Computed values

| Crystal | Symmetry | Case | Method | Result |
|---|---|---|---|---|
| monoclinic Ga2Al3O8 | C2/m | (110) face, slab thickness = 14.5 Å | r2SCAN | mean nearest-neighbour (NN) spacing 1.827 Å; film thickness measured between the outermost atomic centers 13.70 Å; minimum atomic pair distance r_min 1.769 Å |
| Ag2GeS3 | Imm2 | (100) surface, 7.6 Å film | HSE06 | mean nearest-neighbour (NN) spacing 2.275 Å; film thickness measured between the outermost atomic centers 6.482 Å; minimum atomic pair distance r_min 2.119 Å |
| hexagonal UCuGa | P63/mmc | (11-20) face, slab thickness = 9.1 Å | PBEsol | mean nearest-neighbour (NN) spacing 2.661 Å; film thickness measured between the outermost atomic centers 7.038 Å; minimum atomic pair distance r_min 2.595 Å |
| Ti2TaGe | P4/mmm | (110) surface, 4.7 Å film | r2SCAN | mean nearest-neighbour (NN) spacing 2.692 Å; film thickness measured between the outermost atomic centers 2.841 Å; minimum atomic pair distance r_min 2.663 Å |
| hexagonal Sc2Fe3Al | P63/mmc | (10-10) face, slab thickness = 4.3 Å | PBEsol | mean nearest-neighbour (NN) spacing 2.398 Å; film thickness measured between the outermost atomic centers 3.158 Å; minimum atomic pair distance r_min 2.203 Å |
| hexagonal Y2FeCo3 | P63/mmc | (10-10) face, slab thickness = 13.2 Å | PBEsol | mean nearest-neighbour (NN) spacing 2.536 Å; film thickness measured between the outermost atomic centers 12.06 Å; minimum atomic pair distance r_min 2.315 Å |
| trigonal Pt3Pd2Zn4 | P-3m1 | (10-11) face, slab thickness = 10.1 Å | r2SCAN | mean nearest-neighbour (NN) spacing 2.535 Å; film thickness measured between the outermost atomic centers 9.077 Å; minimum atomic pair distance r_min 2.467 Å |
| monoclinic Sc4OsCl4 | C2/c | (110) face, slab thickness = 15.9 Å | r2SCAN | mean nearest-neighbour (NN) spacing 2.668 Å; film thickness measured between the outermost atomic centers 14.85 Å; minimum atomic pair distance r_min 2.617 Å |
| AgTlS | Pnma | (010) surface, 4.3 Å film | PBEsol | mean nearest-neighbour (NN) spacing 2.548 Å; film thickness measured between the outermost atomic centers 3.751 Å; minimum atomic pair distance r_min 2.390 Å |
| RbSb | P21/c | (010) surface, 7.2 Å film | r2SCAN | mean nearest-neighbour (NN) spacing 3.196 Å; film thickness measured between the outermost atomic centers 6.036 Å; minimum atomic pair distance r_min 2.709 Å |
| rhombohedral CaS2C2O6F6 | R-3 | sheet, 1 monolayer | HSE06+D3 | mean nearest-neighbour (NN) spacing 1.440 Å; thickness excluding van der Waals radii 8.059 Å; lattice parameter a 5.388 Å |
| monoclinic Nb4Au | C2/m | (001) face, slab thickness = 10.8 Å | r2SCAN | mean nearest-neighbour (NN) spacing 2.669 Å; film thickness measured between the outermost atomic centers 9.758 Å; minimum atomic pair distance r_min 2.479 Å |
| La3Pd2Ag | R-3c | (11-20) surface, 3.8 Å film | r2SCAN | mean nearest-neighbour (NN) spacing 2.838 Å; minimum atomic pair distance r_min 2.804 Å |
| orthorhombic Ca2YAu2AgIn3 | Amm2 | (010) face, slab thickness = 20.3 Å | r2SCAN | mean nearest-neighbour (NN) spacing 2.925 Å; film thickness measured between the outermost atomic centers 18.97 Å; minimum atomic pair distance r_min 2.824 Å |
| orthorhombic Ni5Al3 | Pbam | (100) face, slab thickness = 12.4 Å | r2SCAN | mean nearest-neighbour (NN) spacing 2.388 Å; film thickness measured between the outermost atomic centers 11.45 Å; minimum atomic pair distance r_min 2.340 Å |
| orthorhombic AuSn | Pnma | (100) face, slab thickness = 13.0 Å | r2SCAN | mean nearest-neighbour (NN) spacing 2.788 Å; film thickness measured between the outermost atomic centers 11.11 Å; minimum atomic pair distance r_min 2.759 Å |
| trigonal GaB3N3P | P3m1 | (11-20) face, slab thickness = 5.8 Å | HSE06 | mean nearest-neighbour (NN) spacing 1.554 Å; film thickness measured between the outermost atomic centers 5.211 Å; minimum atomic pair distance r_min 1.398 Å |
| monoclinic CoNi2Se4 | C2/m | (001) face, slab thickness = 5.3 Å | r2SCAN | mean nearest-neighbour (NN) spacing 2.218 Å; film thickness measured between the outermost atomic centers 4.483 Å; minimum atomic pair distance r_min 2.183 Å |
| LaRhGe | P63/mmc | (11-20) surface, 8.5 Å film | r2SCAN | mean nearest-neighbour (NN) spacing 2.600 Å; film thickness measured between the outermost atomic centers 6.830 Å; minimum atomic pair distance r_min 2.405 Å |
| monoclinic MgCdSe2 | Cm | (010) face, slab thickness = 10.6 Å | HSE06 | mean nearest-neighbour (NN) spacing 2.561 Å; film thickness measured between the outermost atomic centers 8.944 Å; minimum atomic pair distance r_min 2.499 Å |
| rhombohedral SrMgAuAg | R3m | (11-20) face, slab thickness = 14.0 Å | r2SCAN | mean nearest-neighbour (NN) spacing 2.863 Å; film thickness measured between the outermost atomic centers 11.74 Å; minimum atomic pair distance r_min 2.672 Å |
| LaZrCu | Cmcm | (001) surface, 12.3 Å film | r2SCAN | mean nearest-neighbour (NN) spacing 2.820 Å; film thickness measured between the outermost atomic centers 10.10 Å; minimum atomic pair distance r_min 2.703 Å |
| Au3Ag6In2 | C2/m | (001) surface, 10.1 Å film | r2SCAN | mean nearest-neighbour (NN) spacing 2.818 Å; film thickness measured between the outermost atomic centers 8.964 Å; minimum atomic pair distance r_min 2.784 Å |
| orthorhombic ZnTeMoO6 | P21212 | sheet, 1 monolayer | HSE06+D3 | mean nearest-neighbour (NN) spacing 1.832 Å; thickness excluding van der Waals radii 7.603 Å; lattice parameter a 4.998 Å; unit-cell edge length b 5.253 Å |
| tetragonal AuAg4 | I4/mmm | (101) face, slab thickness = 8.5 Å | r2SCAN | mean nearest-neighbour (NN) spacing 2.819 Å; film thickness measured between the outermost atomic centers 7.744 Å; minimum atomic pair distance r_min 2.786 Å |
| NbNiSi2 | P4/nmm | (100) surface, 3.5 Å film | PBEsol | mean nearest-neighbour (NN) spacing 2.340 Å; film thickness measured between the outermost atomic centers 2.362 Å; minimum atomic pair distance r_min 2.198 Å |
| tetragonal K2LiScCl6 | I4/m | (100) face, slab thickness = 6.9 Å | HSE06 | mean nearest-neighbour (NN) spacing 2.486 Å; film thickness measured between the outermost atomic centers 6.201 Å; minimum atomic pair distance r_min 2.185 Å |
| rhombohedral BaPd2Au | R-3m | (10-10) face, slab thickness = 5.3 Å | r2SCAN | mean nearest-neighbour (NN) spacing 2.795 Å; film thickness measured between the outermost atomic centers 4.381 Å; minimum atomic pair distance r_min 2.697 Å |
| monoclinic RbLiZnO2 | C2/m | (110) face, slab thickness = 12.7 Å | HSE06 | mean nearest-neighbour (NN) spacing 2.042 Å; film thickness measured between the outermost atomic centers 12.74 Å; minimum atomic pair distance r_min 1.739 Å |
| tetragonal MgAgCu2 | I4/mmm | (100) face, slab thickness = 5.8 Å | r2SCAN | mean nearest-neighbour (NN) spacing 2.626 Å; film thickness measured between the outermost atomic centers 4.148 Å; minimum atomic pair distance r_min 2.552 Å |
| orthorhombic Ca3Mg2Ga | Cmmm | (100) face, slab thickness = 8.0 Å | r2SCAN | mean nearest-neighbour (NN) spacing 3.198 Å; film thickness measured between the outermost atomic centers 5.785 Å; minimum atomic pair distance r_min 3.078 Å |
| hexagonal Ti6BP2 | P-62m | (10-10) face, slab thickness = 5.6 Å | r2SCAN | mean nearest-neighbour (NN) spacing 2.423 Å; film thickness measured between the outermost atomic centers 4.110 Å; minimum atomic pair distance r_min 2.326 Å |